Simulation summary

At the PBEsol ΔSCF on r2SCAN+rVV10 geometries level, a C atom (in C9H24HfN3; bonded to 3 H and N; one of 3 alike) of the adsorbed product of the step O-H* + Hf(NEtMe)4 → O-Hf(NEtMe)3* + HNEtMe on α-cristobalite SiO2(101) with 4.9 single silanols per nm² (coverage 0.61 per nm²) (remark: its lab check passed, but had no case like this; the product may have lower forms) shows a core-level C 1s binding energy (from the vacuum level of the adsorbate-free surface, calibrated to one measured line) of 290.49 eV.
According to B2GP-PLYP-D3(BJ)//ωB97X-D3(BJ), dissociative electron ionisation of an isolated RuFCl molecule giving neutral RuF, Cl⁺ and 2 outgoing electrons (remark: not checked against measurements) has a thermochemical threshold energy at 0 K of 17.12 eV.
At the r2SCAN meta-GGA level, an interstitially incorporated O2 molecule in amorphous InGaZnO4 prepared by melt quenching at 270 K/ps (adjacent to a void, where the 0 charge state is a spin-triplet O2 molecule with one O coordinated to In at 2.57 Å and the other to no cation, EF at the conduction band edge, with respect to gaseous O2) (remark: a learned potential made the glass; not checked against measurements, and a related check on crystals missed; without dispersion; one site in one model) shows a formation energy (charge 0) of 0.12 eV, a formation energy (charge -1) of -0.42 eV and a formation energy (charge -2) of -0.59 eV.
At the rev-vdW-DF2 level, CHNH2(a) → CHNH(a) + H(a) on the Mo(110) facet (remark: this method missed its lab check) shows an activation barrier from the adsorbed reactant of 0.73 eV.
According to HISS, a Si dangling bond (backed by three O) with added H near the interface of SiO2 on Si(001) (3.1 angstroms inside the SiO2 (amorphous) from interface 1) (remark: one site in one model; a lower structure may be missing; the same calculation in HSE06 missed its lab check) has a binding energy (positive if bound) relative to a free H atom (charge 0 before and after) of 4.35 eV, a binding energy (positive if bound) relative to a free H atom (Fermi level at the VBM of Si) of 3.92 eV, a binding energy (positive if bound) relative to a free H atom (Fermi level at mid-gap of Si) of 4.35 eV and a binding energy (positive if bound) relative to a free H atom (Fermi level at the CBM of Si) of 4.35 eV.
According to optB88-vdW//rev-vdW-DF2, N(CH3)2 adlayer on Al-terminated Al3Ta(110) (slab area 1.4 × 10⁻¹⁴ cm² per cell) (remark: not checked against measurements; a forced packing, past saturation) has a mean formation energy per adsorbate (6.5 per nm², against CH4(g), NH3(g) and H2(g)) of 1.52 eV.
According to r2SCAN ΔSCF on r2SCAN+rVV10 geometries, a Cl atom (bonded to 3 Rh of the surface) of reacted SiCl2 (split into ClSi (on Rh) and Cl (on Rh)) on clean Rh(111) surface (coverage = 1.01/nm2) (remark: its lab check passed, but had no case like this; other products may be lower) has a core-level Cl 2p3/2 binding energy (from the Fermi level, calibrated to one measured line) of 198.60 eV.
At the r2SCAN+rVV10 level, a surface O atom (bonded to 2 Ti, and to Mo of the adsorbate; 0.3 Å above the adsorbate-free surface's top heavy atom) beside reacted MoOCl4 (split into Cl3MoO (on O and Ti) and Cl (on Ti)) on bare anatase TiO2(101) (coverage 0.86 per nm²) (remark: other products may be lower) shows a shortest bond length O-Ti of 2.16 Å, a longest bond length O-Ti of 2.41 Å and a bond length O-Mo (to the adsorbate) of 1.78 Å.
According to DFT (PBEsol), tetragonal Hf0.5Zr0.5O2 in P42/nmc with La at 12.5% and Ti at 6.25% of the cation sites and O vacancies at 3.12% of the O sites for charge neutrality (zero pressure, one Hf13Zr13La4Ti2O62 SQS) (remark: not checked against measurements; the tetragonal cell is distorted, and is tetragonal only on average) has a shortest edge of the pseudocubic cell of 5.125 Å, a middle edge of the pseudocubic cell of 5.143 Å and a longest edge of the pseudocubic cell of 5.193 Å.
According to PBE0-D3(BJ) on r2SCAN+rVV10 geometries, the reaction Si-N + NH3 → Si-NH2 + H-N of one molecule with one Si-N bond in amorphous Si3N4 network (scission of a representative 1.74 Å bond, with 4 N around the attacked silicon and 3 Si around the leaving nitrogen, whose other bonds lie 118° and 124° from it) (remark: barely checked against measurements; a learned potential made the glass; other bonds change too; probably about 0.2 eV too low, to judge by coupled cluster on molecules; the highest of 2 saddles; includes the molecule's move from another atom, where it may react more easily; the attacked bond doesn't fully break; a higher saddle may lie on the way) has an activation barrier (from the molecule's lowest state beside the bond) of 1.40 eV.
According to r2SCAN-D4//PBE0-D3(BJ), the gas-phase reaction SiCl3(NHtBu) → SiCl3 + NHtBu (remark: not checked against measurements) has a bond dissociation enthalpy at 298 K of 400.9 kJ/mol.
According to B2GP-PLYP-D3(BJ)//ωB97X-D3(BJ), the gas-phase dissociative electron attachment e⁻ + SnH3(SiMe3) → SnH3⁻ + SiMe3 (remark: not checked against measurements) has a thermochemical threshold energy at 0 K of 1.17 eV.
According to r2SCAN meta-GGA, La-substituted wurtzite Al0.75Sc0.25N (8.33% cation-site substitution) ((0001) film, biaxial strain ε = +3%, one quasi-random cation arrangement in an Al32Sc12La4N48 cell) (remark: not checked against measurements) has a longitudinal sound speed along c at open circuit of 8.06 km/s.
At the r2SCAN+rVV10 level, the reaction Ru(tmm)(CO)3 → Ru(tmm)(CO)2* + CO* (Ru(tmm)(CO)3 = tricarbonyl(trimethylenemethane)ruthenium) at a full inhibitor layer of 3-hexyne (bound by hexyne → C6H9* + ½ H2; 3.2 per nm²), less one molecule per cell, on clean Ru(0001) surface (1.57 nm² of surface per supercell) (remark: not checked against measurements; the inhibitors move aside, over an unknown barrier; the top may be a constrained point on the way into the layer) shows a transition-state energy (relative to the separated reactants) of 0.62 eV and a shift of the transition-state energy by the inhibitor (inhibited less uninhibited surface, each at its best site) of 4.56 eV.
According to BEEF-vdW on rev-vdW-DF2 geometries, an ordered monolayer of the phosphonic acid C6H7O3P (R-PO(OH)2 → RPO3H* + H*, R = phenyl, H* on a surface anion) on bare monoclinic HfO2(001) (remark: this kind of calculation missed its lab check; at one density or more, includes a rearrangement of the surface; at one density or more, protons moved, so the layer isn't quite the equation's product) has a packing density with the lowest energy per molecule (out of 2.53 and 3.79) of 2.53 molecules/nm².
At the r2SCAN meta-GGA level, an O atom (bonded to 3 In and 1 Ga; 2.60 Å from the defect) at an O vacancy (charge 0; the missing O was bonded to 2 In and 1 Zn; nearest metals In at 2.0 Å, Zn at 2.1 Å, In at 2.6 Å, In at 2.7 Å and Ga at 3.4 Å) in amorphous oxide with a metal composition of In:Ga:Zn = 3:1:1 (remark: such values missed their lab check; a learned potential made the glass; it may ionize in a larger cell) shows a quadrupole coupling C_Q of ¹⁷O of 2.84 MHz and a field-gradient asymmetry η of 0.56.
At the PBE0-D3(BJ)//ωB97X-D3(BJ) level, the reaction PH(NH2)(g) + e⁻ → PH⁺(g) + NH2⁻(g) + e⁻ (remark: not checked against measurements; a structure keeps a stray imaginary mode) shows a thermochemical threshold energy at 0 K of 13.00 eV.
At the one-shot HSE06 on r2SCAN+rVV10 orbitals and geometries level, a free-standing Hf0.5Zr0.5O2 slab (parent phase: non-polar orthorhombic Pbcn, orientation: (010), cation layers: 6) (bare slab with cations ordered in alternating Hf and Zr planes, Miller indices for a 4.9 × 5.7 × 5.2 Å cell) (remark: not checked against measurements; the k-mesh can miss a band edge) shows an ionisation energy (face with the higher vacuum level) of 8.04 eV, an ionisation energy (face with the lower vacuum level) of 7.71 eV, an electron affinity (face with the higher vacuum level) of 2.93 eV, an electron affinity (face with the lower vacuum level) of 2.61 eV and a calculated band gap (counting any surface states) of 5.1 eV.
According to rev-vdW-DF2, the reaction CH3C(CH2)CH2* → tmm* + H* on Si-terminated tetragonal WSi2(112) (tmm: trimethylenemethane) has a C-H distance in the transition state (breaking bond) of 1.46 Å, a magnitude of the transition state's imaginary frequency (rigid slab) of 1007 cm-1, a net Bader charge on the adsorbate in the transition state of -1.24 e and a zero-point correction to the forward barrier of -0.15 eV.
At the r2SCAN meta-GGA level, an O atom (bonded to 2 In and 1 Ga at 1.86 to 2.08 Å) in amorphous oxide with a metal composition of In:Ga:Zn = 1:2:1 (no defects, quench #2) (remark: such values missed their lab check; a learned potential made the glass) shows a quadrupole coupling C_Q of ¹⁷O of 4.61 MHz and a field-gradient asymmetry η of 0.38.
According to ωB97M-V//ωB97X-D3(BJ), the gas-phase dissociative electron attachment e⁻ + HfH2 → HfH⁻ + H (remark: not checked against measurements; spin-contaminated) has a thermochemical threshold energy at 0 K of 2.67 eV.
At the r2SCAN ΔSCF on r2SCAN+rVV10 geometries level, a surface Ti atom (bonded to H and 7 Si, and to Si of the adsorbate; level with the adsorbate-free surface's top heavy atom) beside reacted Si2H6 (split into 2 × SiH3 (on Si and Ti)) on clean C54 TiSi2(001) surface (coverage = 0.64/nm2) (remark: its lab check passed, but had no case like this; the thin slab distorts; the surface is metastable, as it has a lower form; its calibration, in a metal, may not carry over; other products may be lower) shows a core-level Ti 2p3/2 binding energy (from the Fermi level, calibrated to one measured line) of 453.92 eV.
At the RPBE//rev-vdW-DF2 level, AlH3(N(CH3)3) adsorbed on Al-terminated θ-CuAl2(001) precovered with 1.1 dmap per nm² (1.83 nm² cell, dmap: 1-dimethylamino-2-propoxide) (remark: the same calculation in rev-vdW-DF2 missed its lab check on clean surfaces; the surface itself rearranges; the clean surface's cell may differ in width) shows a change in adsorption energy from the clean surface (positive if weaker) of 0.23 eV.
According to r2SCAN ΔSCF, a Ga atom (neighbours O at 1.83, 1.88 and 1.95 Å; H at 1.57 and 1.98 Å; nearest metal Zn at 3.02 Å; 1.57 Å from the defect) at an O vacancy holding two H (charge 0; as two H on metals; the missing O was bonded to 3 Ga; nearest metals Ga at 1.8 Å, Ga at 2.0 Å, Ga at 2.4 Å, Ga at 2.8 Å and Zn at 3.2 Å) in amorphous In-Ga-Zn oxide (In:Ga:Zn = 1:4:1) (remark: not checked against measurements; a learned potential made the glass) has a core-level Ga 2p binding-energy shift (relative to its element's mean in the defect-free film) of -0.12 eV.
According to r2SCAN+rVV10//rev-vdW-DF2, the dissociation of adsorbed MoOCl4 into adsorbed MoOCl3 and Cl on O-covered, Si-terminated tetragonal MoSi2(112) (12.1 O nm⁻²) (slab area 1.24 × 10⁻¹⁴ cm² per cell) (remark: the same calculation in rev-vdW-DF2 missed its lab check on clean surfaces' barriers; the surface itself rearranges; an adsorbed state may be short-lived; it may split as it lands; the layer has a lower arrangement that the search missed; may include a further rebuilding of the surface; the top lies below the separated reactants or products) has an activation barrier from the adsorbed reactant of 0.16 eV.
At the PBE0-D3(BJ) level, the gas-phase reaction Fe(cod)(CO)3 → Fe(cod)(CO)2 + CO (cod: 1,5-cyclooctadiene) shows a Fe-C distance to the leaving ligand in the reactant of 1.761 Å, a total Wiberg-Mayer bond order to the leaving ligand of 0.86, a relaxed force constant of the bond that breaks of 313 N/m, a Bader charge on the leaving ligand in the reactant of -0.22 e and an electronic dissociation energy to unrelaxed fragments of 215 kJ/mol.
At the r2SCAN+rVV10 level, a single nitrogen atom on the (111) face of silver (remark: this method missed its lab check on barriers) shows a hopping diffusion barrier in the easiest direction of 0.281 eV.
According to PBE0-D3(BJ)//ωB97X-D3(BJ), the gas-phase ion-pair formation e⁻ + RuBr(CO)3 → Ru(CO)3⁺ + Br⁻ + e⁻ (remark: not checked against measurements) has a thermochemical threshold energy at 0 K of 7.27 eV.
At the PBE0-D3(BJ) level, the gas-phase reaction Cu(NEtMe) → Cu + NEtMe shows a Cu-N distance to the leaving ligand in the reactant of 1.815 Å, a total Wiberg-Mayer bond order to the leaving ligand of 0.77, a relaxed force constant of the bond that breaks of 243 N/m, a Bader charge on the leaving ligand in the reactant of -0.42 e and an electronic dissociation energy to unrelaxed fragments of 180 kJ/mol.
At the HSE06 hybrid DFT level, P_Si–H_i in orthorhombic N2OSi2 (space group Cmc21) (charge +1, spin 1/2, about C1 symmetry, nucleus: O with 1 P at 1.55 Å and 1 Si at 1.68 Å, 2.4 Å from the atom with the most spin) (remark: this charge is never the stable one) shows a net p spin on the atom (in its PAW sphere) of 0.016 electrons.
At the HSE06 hybrid DFT level, polar orthorhombic (Pca21) ZrO2 with Al on 3.12% of the cation sites and F on 1.56% of the anion sites (stress-free, one quasi-random Zr31AlO63F cell) shows a mean static permittivity (at fixed strain) of 24.7, a static permittivity along the long axis a (at fixed strain) of 20.4, a static permittivity along b (at fixed strain) of 26.5 and a static permittivity along the polar axis c (at fixed strain) of 27.0.
According to rev-vdW-DF2//r2SCAN+rVV10, the reaction O-H* + BCl3 → O-BCl2* + HCl on a-Al2O3 slab with 7.2 surface OH per nm² (1.11 nm² of surface per supercell) (remark: not checked against measurements; one patch of a glass that a learned potential made; the slab has a lower form) has a reaction energy (from the separated reactants to the separated products, with the surface annealed) of -1.08 eV.